Pca2₁ Hf$_{0.5}$Zr$_{0.5}$O$_2$ with 6.25% Gd on cation sites, compensated by vacancies on 1.56% of O sites, one Hf$_{15}$Zr$_{15}$Gd$_2$O$_{63}$ quasi-random supercell as a single-domain (111) film, equibiaxial strain of +3%, Voigt axes set with 1 on the long axis and 3 on the polarization vector counted from the fluorite structure by r2SCAN+rVV10 (remark: not checked against measurements) => piezoelectric stress constant e33 -2.12 C m⁻², piezoelectric stress constant e31 -3.57 C m⁻², piezoelectric stress constant e32 -2.85 C m⁻², piezoelectric stress constant e15 -0.48 C m⁻², piezoelectric stress constant e24 0.73 C m⁻²
polar orthorhombic (Pca21) ZrO2 with Gd on 6.25% of the cation sites and compensating vacancies on 1.56% of the O sites, (001) film at +2% biaxial strain, one quasi-random Zr30Gd2O63 cell, single domain, axis 1 the long one and 3 along the polarization as counted from fluorite by r2SCAN+rVV10 (remark: not checked against measurements) => piezoelectric stress constant e33 -1.90 C m⁻², piezoelectric stress constant e31 -2.32 C m⁻², piezoelectric stress constant e32 -1.92 C m⁻², piezoelectric stress constant e15 -0.34 C m⁻², piezoelectric stress constant e24 0.67 C m⁻²
wurtzite AlN with Sc on 25% of the cation sites, (0001) film at +2% biaxial strain, one quasi-random Al36Sc12N48 cell, single domain by r²SCAN (remark: not checked against measurements) => piezoelectric stress constant e33 2.79 C m⁻², piezoelectric stress constant e31 -0.62 C m⁻², piezoelectric stress constant e15 -0.12 C m⁻², e$_{31}$,f -2.32 C m⁻²
HfO$_2$:Ce (Pca2₁, Ce on 6.25% of cation sites), one Hf$_{30}$Ce$_2$O$_{64}$ quasi-random supercell as a single-domain (001) film, equibiaxial strain of -1%, Voigt axes set with 1 on the long axis and 3 on the polarization vector counted from the fluorite structure by r2SCAN+rVV10 (remark: not checked against measurements) => piezoelectric stress constant e33 -1.20 C m⁻², piezoelectric stress constant e31 -1.17 C m⁻², piezoelectric stress constant e32 -1.44 C m⁻², piezoelectric stress constant e15 -0.09 C m⁻², piezoelectric stress constant e24 0.71 C m⁻²
polar orthorhombic (Pca21) ZrO$_2$ with Ga on 6.25% of the cation sites and Ta on 6.25% of the cation sites, stress-free, one Zr$_{28}$Ga$_2$Ta$_2$O$_{64}$ SQS, monodomain, 1 = long axis, 3 = polarization direction with fluorite as the nonpolar reference by GGA-PBEsol (remark: not checked against measurements) => piezoelectric stress constant e33 -1.74 C m⁻², piezoelectric stress constant e31 -2.24 C m⁻², piezoelectric stress constant e32 -2.04 C m⁻², piezoelectric stress constant e15 -0.35 C m⁻², piezoelectric stress constant e24 0.91 C m⁻²
Pca2₁ HfO$_2$ with 3.12% Be on cation sites, compensated by vacancies on 1.56% of O sites, stress-free, one Hf$_{31}$BeO$_{63}$ SQS, monodomain, 1 = long axis, 3 = polarization direction with fluorite as the nonpolar reference by HSE06 (remark: not checked against measurements) => piezoelectric stress constant e33 -1.59 C m⁻², piezoelectric stress constant e31 -1.86 C m⁻², piezoelectric stress constant e32 -1.48 C m⁻², piezoelectric stress constant e15 -0.25 C m⁻², piezoelectric stress constant e24 0.46 C m⁻²
Pca2₁ ZrO$_2$ with 6.25% Sr on cation sites, compensated by vacancies on 3.12% of O sites, one Zr$_{30}$Sr$_2$O$_{62}$ quasi-random supercell as a single-domain (001) film, equibiaxial strain of +2%, Voigt axes set with 1 on the long axis and 3 on the polarization vector counted from the fluorite structure by r²SCAN (remark: not checked against measurements) => piezoelectric stress constant e33 -2.00 C m⁻², piezoelectric stress constant e31 -2.94 C m⁻², piezoelectric stress constant e32 -2.54 C m⁻², piezoelectric stress constant e15 -0.89 C m⁻², piezoelectric stress constant e24 0.28 C m⁻²
Pca2₁ HfO$_2$ with 6.25% Sr on cation sites, compensated by vacancies on 3.12% of O sites, one Hf$_{30}$Sr$_2$O$_{62}$ quasi-random supercell as a single-domain (001) film, equibiaxial strain of 0%, Voigt axes set with 1 on the long axis and 3 on the polarization vector counted from the fluorite structure by GGA-PBEsol (remark: not checked against measurements) => piezoelectric stress constant e33 -1.30 C m⁻², piezoelectric stress constant e31 -1.30 C m⁻², piezoelectric stress constant e32 -1.57 C m⁻², piezoelectric stress constant e15 -0.28 C m⁻², piezoelectric stress constant e24 0.50 C m⁻²
wurtzite AlN co-doped with Ga (16.7% of cation sites) and Y (16.7% of cation sites), zero stress, single Al$_{32}$Ga$_8$Y$_8$N$_{48}$ SQS, monodomain state by r2SCAN+rVV10 (remark: not checked against measurements) => piezoelectric stress constant e33 1.67 C m⁻², piezoelectric stress constant e31 -0.65 C m⁻², piezoelectric stress constant e15 -0.39 C m⁻², e$_{31}$,f -1.30 C m⁻²
wurtzite AlN co-doped with Sr (12.5% of cation sites) and Ti (12.5% of cation sites), zero stress, single Al$_{36}$Sr$_6$Ti$_6$N$_{48}$ SQS, monodomain state by r²SCAN (remark: not checked against measurements) => piezoelectric stress constant e33 1.21 C m⁻², piezoelectric stress constant e31 -0.41 C m⁻², piezoelectric stress constant e15 -0.31 C m⁻², e$_{31}$,f -0.87 C m⁻²
wurtzite AlN co-doped with Mg (12.5% of cation sites) and Ti (12.5% of cation sites), zero stress, single Al$_{36}$Mg$_6$Ti$_6$N$_{48}$ SQS, monodomain state by r²SCAN (remark: not checked against measurements) => piezoelectric stress constant e33 1.88 C m⁻², piezoelectric stress constant e31 -0.59 C m⁻², piezoelectric stress constant e15 -0.22 C m⁻², e$_{31}$,f -1.38 C m⁻²
wurtzite GaN with Mg on 25% of the cation sites and Nb on 12.5% of the cation sites, stress-free, one quasi-random Ga30Mg12Nb6N48 cell, single domain by GGA-PBEsol (remark: not checked against measurements) => piezoelectric stress constant e33 1.27 C m⁻², piezoelectric stress constant e31 -0.42 C m⁻², piezoelectric stress constant e15 -0.25 C m⁻², e$_{31}$,f -0.94 C m⁻²
wurtzite Al$_{0.67}$Sc$_{0.33}$N co-doped with Mg (2.08% of cation sites) and Ti (2.08% of cation sites), zero stress, single Al$_{30}$Sc$_{16}$TiMgN$_{48}$ SQS, monodomain state by HSE06 (remark: not checked against measurements) => piezoelectric stress constant e33 2.64 C m⁻², piezoelectric stress constant e31 -0.70 C m⁻², piezoelectric stress constant e15 -0.22 C m⁻², e$_{31}$,f -2.50 C m⁻²
polar orthorhombic (space group No. 29) Hf$_{0.5}$Zr$_{0.5}$O$_2$ co-substituted with Y (12.5% of cation sites) and Ge (6.25% of cation sites) plus compensating O-site vacancies (3.12% of O sites), stress-free, one Hf$_{13}$Zr$_{13}$Y$_4$Ge$_2$O$_{62}$ SQS, monodomain, 1 = long axis, 3 = polarization direction with fluorite as the nonpolar reference by r2SCAN+rVV10 (remark: not checked against measurements; functionals disagree widely) => piezoelectric stress constant e33 -1.11 C m⁻²
wurtzite ZnO with Mg on 50% of the cation sites, (0001) film at +2% biaxial strain, one quasi-random Zn24Mg24O48 cell, single domain by GGA-PBEsol (remark: not checked against measurements) => piezoelectric stress constant e33 1.99 C m⁻², piezoelectric stress constant e31 -0.58 C m⁻², piezoelectric stress constant e15 -0.36 C m⁻², e$_{31}$,f -2.18 C m⁻²
wurtzite GaN with Sc on 41.7% of the cation sites, with the dopants filling adjacent basal planes in turn, stress-free, Ga28Sc20N48 cell, single domain by r2SCAN+rVV10 (remark: not checked against measurements) => piezoelectric stress constant e33 1.10 C m⁻², piezoelectric stress constant e31 -0.38 C m⁻², piezoelectric stress constant e15 -0.33 C m⁻², e$_{31}$,f -0.88 C m⁻²
orthorhombic (oIII, Pca2_1) Hf$_{0.5}$Zr$_{0.5}$O$_2$ with 3.12% of its oxygen sites left vacant without charge compensation, one Hf$_{16}$Zr$_{16}$O$_{62}$ quasi-random supercell as a single-domain (001) film, equibiaxial strain of 0%, Voigt axes set with 1 on the long axis and 3 on the polarization vector counted from the fluorite structure by LDA (remark: not checked against measurements) => piezoelectric stress constant e33 -1.97 C m⁻², piezoelectric stress constant e31 -1.10 C m⁻², piezoelectric stress constant e32 -1.48 C m⁻², piezoelectric stress constant e15 -0.15 C m⁻², piezoelectric stress constant e24 0.73 C m⁻²
Y-substituted wurtzite Al$_{0.75}$Sc$_{0.25}$N (16.7% cation-site substitution), (0001) monodomain film, in-plane biaxial strain +1%, a single quasi-random Al$_{28}$Sc$_{12}$Y$_8$N$_{48}$ configuration by r²SCAN (remark: not checked against measurements) => piezoelectric stress constant e33 2.72 C m⁻², piezoelectric stress constant e31 -0.71 C m⁻², piezoelectric stress constant e15 -0.22 C m⁻², e$_{31}$,f -2.56 C m⁻²
polar orthorhombic (Pca21) ZrO2 with Ti on 12.5% of the cation sites, (111) film at 0% biaxial strain, one quasi-random Zr28Ti4O64 cell, single domain, axis 1 the long one and 3 along the polarization as counted from fluorite by LDA (remark: not checked against measurements) => piezoelectric stress constant e33 -2.20 C m⁻², piezoelectric stress constant e31 -2.25 C m⁻², piezoelectric stress constant e32 -2.25 C m⁻², piezoelectric stress constant e15 -0.41 C m⁻², piezoelectric stress constant e24 0.87 C m⁻²
Pca2₁ HfO$_2$ with 6.25% Sc on cation sites, compensated by vacancies on 1.56% of O sites, one Hf$_{30}$Sc$_2$O$_{63}$ quasi-random supercell as a single-domain (001) film, equibiaxial strain of +2%, Voigt axes set with 1 on the long axis and 3 on the polarization vector counted from the fluorite structure by LDA (remark: not checked against measurements) => piezoelectric stress constant e33 -1.87 C m⁻², piezoelectric stress constant e31 -2.03 C m⁻², piezoelectric stress constant e32 -1.48 C m⁻², piezoelectric stress constant e15 -0.39 C m⁻², piezoelectric stress constant e24 0.52 C m⁻²
Hf$_{0.5}$Zr$_{0.5}$O$_2$:Ce (Pca2₁, Ce on 12.5% of cation sites), one Hf$_{14}$Zr$_{14}$Ce$_4$O$_{64}$ quasi-random supercell as a single-domain (111) film, equibiaxial strain of -2%, Voigt axes set with 1 on the long axis and 3 on the polarization vector counted from the fluorite structure by LDA (remark: not checked against measurements) => piezoelectric stress constant e33 -2.20 C m⁻², piezoelectric stress constant e31 -0.64 C m⁻², piezoelectric stress constant e32 -1.50 C m⁻², piezoelectric stress constant e15 0.05 C m⁻², piezoelectric stress constant e24 0.91 C m⁻²
wurtzite AlN with Zn on 16.7% of the cation sites and Hf on 16.7% of the cation sites, (0001) film at +3% biaxial strain, one quasi-random Al32Zn8Hf8N48 cell, single domain by r²SCAN (remark: not checked against measurements) => piezoelectric stress constant e33 2.95 C m⁻², piezoelectric stress constant e31 -0.44 C m⁻², piezoelectric stress constant e15 -0.09 C m⁻², e$_{31}$,f -2.14 C m⁻²
wurtzite AlN with Sr on 12.5% of the cation sites and Zr on 12.5% of the cation sites, stress-free, one quasi-random Al36Sr6Zr6N48 cell, single domain by HSE06 (remark: not checked against measurements) => piezoelectric stress constant e33 1.37 C m⁻², piezoelectric stress constant e31 -0.60 C m⁻², piezoelectric stress constant e15 -0.33 C m⁻², e$_{31}$,f -1.17 C m⁻²
polar orthorhombic HfO$_2$ (space group Pca2_1) with 3.12% of the cations replaced by Sc and 1.56% of the anions replaced by F, stress-free, one Hf$_{31}$ScO$_{63}$F SQS, monodomain, 1 = long axis, 3 = polarization direction with fluorite as the nonpolar reference by r2SCAN+rVV10 (remark: not checked against measurements) => piezoelectric stress constant e33 -1.34 C m⁻², piezoelectric stress constant e31 -1.53 C m⁻², piezoelectric stress constant e32 -1.42 C m⁻², piezoelectric stress constant e15 -0.24 C m⁻², piezoelectric stress constant e24 0.61 C m⁻²